{"formula": "platinum nitride Pt3N", "sg": "P6322, no. 182", "xc": "PBEsol", "bulk modulus [GPa]": 262}